Computed values

DFT-LDA run on Mn2Hg2S3Te in Pm finished: DOS near E_F (about ±0.2 eV) = 0.515 states/eV per atom, spin polarisation in the vicinity of the Fermi level = 8.52 %, highest spin moment of any atom = 2.911 μB
DFT-LDA run on CoRhCaP2 in I-4m2, sheared by +1.5% between the [110] and [001] axes finished: DOS near E_F (about ±0.2 eV) = 0.747 states/eV per atom, spin polarisation in the vicinity of the Fermi level = 3.47 %, highest spin moment of any atom = 0.475 μB
HSE06 hybrid DFT run on V2MoS6 in R-3, +1.6% [11-20] uniaxial strain finished: DOS near E_F (about ±0.2 eV) = 0.466 states/eV per atom
r2SCAN+SOC run on BaCuSn3 in I4mm, -0.5% biaxial strain in the (100) plane finished: DOS near E_F (about ±0.2 eV) = 0.243 states/eV per atom